Simulation summary

- normal spinel magnesium indium oxide: r2SCAN me* 0.28 m₀